Compound & Case & Functional & Remark & Result \\
\hline
clean InP(110) & surface In atom (bonded to H and 3 P; 0.1 Å below the adsorbate-free surface's top heavy atom) beside the adsorbed product of the step H2 → H* + H* (H2 dissociates at a bond to H), coverage 0.68 × 10¹⁴ cm⁻² & r²SCAN on r²SCAN+rVV10 geometries & the product may have lower forms & atoms-in-molecules (AIM) charge on In in the ground state 0.95 e; In Bader charge (core-hole state, incl. hole charge) 1.15 e \\
In on Ti's site in amorphous Ti42Si8N50 & mean over sites & r²SCAN & a learned potential made the glass & Bader effective charge of In, positive for electron loss 1.09 e; V$_B$(In) 15.6 Å3; magnetic moment of In 0 μB; NN distance around In 2.14 Å \\
In adatom on a free-standing 1H-MoS$_2$ monolayer with a single top-side S vacancy, biaxially stretched by 2% & landing site for approach from below & r²SCAN+rVV10 & - & Bader effective charge of In, positive for electron loss 0.73 e; μ_In (Hirshfeld) 0.00 μB; net spin moment 1 μB; minimum In–S separation 2.84 Å \\